{"formula": "RhSi", "sg": "P213", "case": "randomly placed Rh vacancies, 6.2 per 100 lattice sites, or 12% of the Rh sites, atoms at rest, averaged over directions", "xc": "LDA + Kubo-Greenwood on PBEsol geometries", "remark": "not checked against measurements; the true value may be far higher, owing to localization; may be somewhat high, as the method gives the perfect crystal a resistivity too; the host has few or slow carriers, so it may be off severalfold", "ρ_res [uOhm cm]": 338, "ratio of residual resistivity ρ0 to defect content [μΩ cm per % of sites]": 54}
{"formula": "ferroelectric Pca2_1 HfO2(001) film sandwiched between Al(111) electrodes under short-circuit conditions", "case": "monodomain ferroelectric 8 cation layers thick, fcc Al strained to be commensurate with it, sharp interfaces, zero of polarization at cubic fluorite", "xc": "TASK on r2SCAN+rVV10 geometries", "remark": "the same calculation in r2SCAN+rVV10 missed its lab check; the electrode is strained by up to 7.3%; includes any change in the interface's bonding", "change in electron Schottky barrier height on polarization reversal (P away from minus toward the electrode) [eV]": -0.13}
{"formula": "zinc-blende SiGe", "sg": "F-43m", "case": "interstitial Fe, an ordered alloy, charge +1, spin 3/2, about C3v symmetry, nucleus: Ge with 4 Si at 2.40 to 2.44 Å and 1 Fe at 2.84 Å, 2.84 Å from the atom with the most spin, mean of 3 alike", "xc": "r2SCAN on HSE06 geometries", "atomic spin population (Voronoi partitioning) [electrons]": -0.019}
{"formula": "gaseous Sb(SiH3)2", "case": "name: bis(silyl)antimony", "xc": "ωB97X-D3(BJ)", "vibrational zero-point energy [eV]": 1.364}
{"formula": "polar orthorhombic (Pca21) HfO2 with Ca on 3.12% of the cation sites and compensating vacancies on 1.56% of the O sites", "case": "biaxially strained (+1%) (111) film, one Hf31CaO63 special quasi-random supercell, monodomain state, direction 1 the long axis and direction 3 the polar axis, with P measured from fluorite", "xc": "DFT (r2SCAN)", "remark": "not checked against measurements", "elastic modulus C44 [GPa]": 88, "elastic modulus C55 [GPa]": 76, "elastic modulus C66 [GPa]": 115}
{"formula": "Co diffusion along the Σ3 (111)[1-10] symmetric tilt grain boundary in bcc Nb", "xc": "DFT (r2SCAN)", "remark": "this method missed its lab check; the interface's composition is only metastable; a lower structure of the clean boundary exists", "Co_Nb–V_Nb pair migration barrier along [1-10] [eV]": 1.84, "Co_Nb–V_Nb pair migration barrier along [11-2] [eV]": 1.88, "Em of the Co interstitial/interstitialcy along [1-10] [eV]": 1.81, "Em of the Co interstitial/interstitialcy along [11-2] [eV]": 1.81}
{"formula": "Sc-substituted InGaZnO4 (R3m, 25% of the In sublattice, 3.1×10²¹ cm⁻³)", "case": "non-SOC calculation, crystal with distinct Ga and Zn layers, ordered array of charge-neutral dopants, undoped lattice constants from r2SCAN", "xc": "DFT (r2SCAN)", "remark": "the same calculation in HSE06 missed its lab check", "computed ΔEg on doping (host-like band edges) [eV]": 0.286}
{"formula": "bare Ru(0001) slab", "case": "reaction MoOF4 → MoF4* + O*, slab cell with a surface area of 1.01 nm²", "xc": "rev-vdW-DF2//r2SCAN+rVV10", "remark": "not checked against measurements; a structure isn't fully relaxed; its electronic state is in doubt", "reaction energy before product desorption, relative to the separated reactants [eV]": -1.62}
{"formula": "ordered Ge0.25Si0.75", "sg": "P-4m2", "case": "S substituting for Ge, ordered alloy", "xc": "hybrid DFT (HSE06)", "remark": "a further charge may be stable; this method missed its lab check", "most positive stable charge state [e]": 2, "lower end of the stable charge-state range [e]": 0.00}
{"formula": "gas-phase dissociative electron attachment e⁻ + InCl2(SMe) → InCl2⁻ + SMe", "xc": "B2GP-PLYP-D3(BJ)//ωB97X-D3(BJ)", "remark": "not checked against measurements", "Eth (thermochemical, 0 K) [eV]": -0.56}
{"formula": "gaseous Mg(OH)", "case": "name: hydroxomagnesium", "xc": "ωB97M-V without VV10//ωB97X-D3(BJ)", "remark": "not checked against measurements", "orientationally averaged static electronic polarizability [Å^3]": 8.13}
{"formula": "clean (110)-oriented NiAl surface", "case": "C atom (bonded to 3 H and Si; one of 3 alike) of intact adsorbed SiHMe3, surface concentration Γ = 1.08 nm⁻²", "xc": "PBEsol ΔSCF on r2SCAN+rVV10 geometries", "remark": "not checked against measurements; the hole is probably overscreened in this small cell", "core-level C 1s binding-energy shift (relative to C bonded to 3 H and Si in gaseous SiHMe3, after adding the adsorbate-free surface's work function) [eV]": -0.73}
{"formula": "4H-silicon carbide", "case": "Au substituting for Si, hexagonal Si site, spin moment 3 μB in charge state 0 and 2 μB in charge state -1", "xc": "DFT (r2SCAN)", "remark": "such energies were too low in their lab check", "vertical optical emission energy, conduction band to defect, charge 0 before capture [eV]": 1.11, "Franck-Condon photoionization energy for electron release from charge -1 [eV]": 1.60, "vertical PL energy, valence band hole captured by the defect at q = -1 [eV]": 1.00, "E_opt (vertical), hole photoionization to the valence band from charge 0 [eV]": 1.50}
{"formula": "gaseous AsOBr3", "case": "name: tribromooxoarsenic", "xc": "ωB97M-V//ωB97X-D3(BJ)", "weight of O-centered 2p orbitals in the vertical-ionization hole orbital [%]": 77, "weight of Br-centered 4p orbitals in the vertical-ionization hole orbital [%]": 20, "RMS radius of the orbital vacated by vertical ionization [Å]": 1.7}
{"formula": "NH2- and NH-terminated a-Si3N4 (rearranged structure)", "case": "recoil ejection of NH from the surface, 10.53 eV center-of-mass recoil of NH along the outward normal, with its N atom 2.12 Å below the highest atom and 2 N-Si bonds to the substrate, cell area 1.16 nm², T = 0 K, one trajectory", "xc": "r2SCAN molecular dynamics", "remark": "a learned potential made the glass", "restoring force on the NH group at t = 4.76 fs [eV/Å]": 5.27, "restoring force on the NH group at t = 10.19 fs [eV/Å]": 5.59, "restoring force on the NH group at t = 16.77 fs [eV/Å]": 3.38, "restoring force on the NH group at t = 24.98 fs [eV/Å]": 1.46, "restoring force on the NH group at t = 33.95 fs [eV/Å]": 1.14, "restoring force on the NH group at t = 44.98 fs [eV/Å]": 0.72}
{"formula": "Ge (germanium)", "sg": "Fd-3m", "case": "shear displacement of 1/2[1-10] across the (111) slip plane, shuffle set, free-electron concentration of 2×10²⁰ cm⁻³", "xc": "DFT (r2SCAN)", "remark": "not checked against measurements", "γus (normal relaxation only) [mJ/m²]": 1442, "u_max/u_slip on the γ-line, with relaxation only perpendicular to the slip plane": 0.5, "peak restoring shear stress from the GSFE curve, normal-only relaxation [GPa]": 12.21}
{"formula": "dissociation of SiH2Cl2* into SiHCl2* and H* on the Si-terminated C54 TiSi2(111) surface precovered with 10.3 Cl atoms/nm²", "case": "lateral cell area: 1.36 nm²", "xc": "r2SCAN+rVV10//rev-vdW-DF2", "remark": "not checked against measurements; the surface itself rearranges; the layer rearranges into a lower form than its reference; an adsorbed state may be short-lived; the layer rearranges into a higher form than its reference, and a lower one may exist; the layer has a lower arrangement that the search missed; may include a further rebuilding of the surface", "reaction energy relative to isolated adsorbed species, without coadsorbate interactions [eV]": -0.22}
{"formula": "a-In–Ga–Zn–O with cation ratio In:Ga:Zn = 3:2:1", "case": "In atom (neighbours O at 2.04, 2.07, 2.14 and 2.14 Å; H at 2.43 Å; nearest metal Ga at 3.25 Å; 2.43 Å from the defect) at interstitial H (charge 0; as H on metal; nearest metals Ga at 1.9 Å, In at 2.4 Å, In at 2.5 Å, In at 2.6 Å and Ga at 2.9 Å)", "xc": "LAK on r2SCAN geometries", "remark": "a learned potential made the glass; the isotropic part lacks core polarization; this form is never the stable one in HSE06", "A_iso(¹¹⁵In) [MHz]": -121, "A_min(¹¹⁵In) (hyperfine principal value of smallest magnitude) [MHz]": -119, "¹¹⁵In hyperfine interaction along the principal axis of second-strongest coupling [MHz]": -121, "largest-magnitude eigenvalue of the In-115 hyperfine matrix [MHz]": -122}
{"formula": "amorphous In-Ga-Zn oxide (In:Ga:Zn = 1:1:2)", "case": "O atom (bonded to 2 In and 2 Zn; 2.89 Å from the defect) at interstitial H (charge -1; as a hydroxyl; nearest metals Zn at 2.3 Å, Zn at 2.5 Å, Zn at 2.6 Å, In at 2.9 Å and Zn at 2.9 Å)", "xc": "DFT (r2SCAN)", "remark": "such values missed their lab check; a learned potential made the glass; it may ionize in a larger cell; metals trap two of the electrons, and in HSE06 such forms are almost never as stable as charge +1; includes a lasting rearrangement of the glass", "C_Q (e²qQ/h) of ¹⁷O [MHz]": -2.01, "electric-field-gradient (EFG) asymmetry η": 0.71}
{"formula": "amorphous HfO2/amorphous InGaZnO4 heterostructure", "case": "model's 11 In atoms bonded to six O in the amorphous InGaZnO4 in a stack", "xc": "PBEsol on HSE06 geometries", "remark": "atoms' shifts narrowly missed their lab check; one small model of the interface", "mean In 3d chemical shift (initial state) from the average binding energy in the bulk-like region of the amorphous InGaZnO4 [eV]": -0.08, "min. initial-state In 3d CLS (vs. a-InGaZnO4 interior average) [eV]": -0.28, "highest In 3d core-level BE shift excluding final-state effects, referenced to the mean line inside the amorphous InGaZnO4 [eV]": 0.08}
{"formula": "m-hafnium oxide", "case": "O self-interstitial, charge -2, C1 symmetry, atom: the defect's O, with 3 Hf and 4 O as neighbours", "xc": "DFT (r2SCAN)", "on-site force constant along the stiffest axis (all other atoms fixed) [eV/Å²]": 22.2, "on-site IFC (intermediate axis, other atoms fixed) [eV/Å²]": 17.6, "lowest eigenvalue of the single-atom Hessian (all other atoms frozen) [eV/Å²]": 7.07}
{"formula": "layered hexagonal (held flat) ZnO", "case": "clamped to the wurtzite phase's (0001) plane at 0% biaxial strain", "xc": "DFT-LDA", "remark": "not checked against measurements", "a-axis lattice parameter [Å]": 3.188, "c-axis lattice constant [Å]": 4.806}
{"formula": "perovskite phase of SrTiO3", "case": "(001) film clamped to the lattice of SrVO3, space group I4cm, pseudocubic axes a ≤ b, single domain at 0 K and fixed strain", "xc": "DFT (PBEsol)", "remark": "the same calculation in r2SCAN+rVV10 missed its lab check; the cell is polar, so this may be a frozen ferroelectric's response; r2SCAN+rVV10 missed a lab check of how strain shifts anatase's soft mode; omits the quantum motion that keeps real SrTiO3 non-polar", "through-thickness polarization induced by a 1 MV/cm field (polarity with the stronger response) [μC cm⁻²]": 5.51, "ESD (1 MV/cm, field normal to film, softer sense) [J/cm³]": 2.97}
{"formula": "the reaction HCl* → Cl* + H* on Al-terminated θ-CuAl2(001) precovered with 9.6 Cl per nm²", "case": "1.46 nm² cell", "xc": "harmonic transition-state theory on optB88-vdW//rev-vdW-DF2", "remark": "the same calculation in rev-vdW-DF2 missed its lab check on clean surfaces' barriers; the surface itself rearranges; the layer has a lower arrangement that the search missed; may include a further rebuilding of the surface", "log10 k_fwd (s⁻¹) at 200 °C": 6.3, "log10 k_fwd (s⁻¹) at 300 °C": 7.3, "log10 k_fwd (s⁻¹) at 400 °C": 8.0}